## (AsH3)(H2S)7(As4S4)4 (P1)
r2SCAN+rVV10 results
signed distance to the hull of all other phases (positive above): 24 meV atom⁻¹

## Al3 O14 Si2 Sr3 Ta1 (P321, #150)
HSE06 results
enthalpy of formation: -3.17 eV atom⁻¹